1. AlBP2 [P3m1], -1% biaxial strain in the (11-20) plane: GGA-PBE directionally averaged hole effective mass (harmonic mean) 0.418 m0, strain energy Es 2.757 meV/atom, mean in-plane stress σ∥ (positive = tensile) -2.724 GPa